Calculated properties

Σ13 (111) twist grain boundary in fcc Rh by r2SCAN → shortest Rh-Rh distance 2.47 Å